Computed values

formula	theory	remark	activation energy relative to the separately adsorbed reactants [eV]
the reaction Hf(N(CH3)2)N* + H* → HfN* + HN(CH3)2* on Hf/N-terminated HfN(100)	optB88-vdW//rev-vdW-DF2	the same calculation in rev-vdW-DF2 missed its lab check; the program warned about an electronic state; the saddle is only one stage's, and another may be higher; DFT didn't follow the whole path	1.88
the reaction AlI* + H* → Al* + HI* on Al/Sc-terminated Al3Sc(111)	RPBE//rev-vdW-DF2	only an estimate, as no saddle converged	2.11